At the LDA level, ordered Hf₀.₆Zr₀.₄S₁.₈Se₀.₂ [Cm, #8] (remark: doubtful: it includes the strain energy of another functional's geometry) shows a formation energy of -1.8 eV per atom.
According to PBE, the (100) surface of WGeSi [Cmcm] (9.3 Å film) has a surface energy of 1.9 J/m².